| Formula | Symmetry | Case | Functional | Result |
|---|---|---|---|---|
| monoclinic ordered In0.125Al0.875N | Cm | Be replacing In (Be(In)), ordered alloy | DD-RSH-CAM | distance from the Be atom to its nearest neighbour, N (charge +3) 1.59 Å; displacement of the Be atom from the lattice site (charge +3) 0.64 Å; distance from the Be atom to its nearest neighbour, N (charge 0) 1.71 Å; displacement of the Be atom from the lattice site (charge 0) 0.43 Å; distance from the Be atom to its nearest neighbour, N (charge -1) 1.81 Å; displacement of the Be atom from the lattice site (charge -1) 0.03 Å |
| monoclinic ordered Ga0.125Al0.875N | Cm | Be replacing Al (Be(Al)), ordered alloy, Wyckoff position 4b, coordinated by 4 N at an average distance of 1.89 Å | DD-RSH-CAM | distance from the Be atom to its nearest neighbour, N (charge 0) 1.70 Å; displacement of the Be atom from the lattice site (charge 0) 0.45 Å; distance from the Be atom to its nearest neighbour, N (charge -1) 1.81 Å; displacement of the Be atom from the lattice site (charge -1) 0.02 Å |
| ScAl7N8 | Cm | Be on Al's site, an ordered alloy, on the 2a site with 4 N neighbours at a mean 1.91 Å | DFT-HSE06 | distance from the Be atom to its nearest neighbour, N (charge +1) 1.76 Å; displacement of the Be atom from the lattice site (charge +1) 0.35 Å; distance from the Be atom to its nearest neighbour, N (charge 0) 1.69 Å; displacement of the Be atom from the lattice site (charge 0) 0.58 Å; distance from the Be atom to its nearest neighbour, N (charge -1) 1.79 Å; displacement of the Be atom from the lattice site (charge -1) 0.03 Å |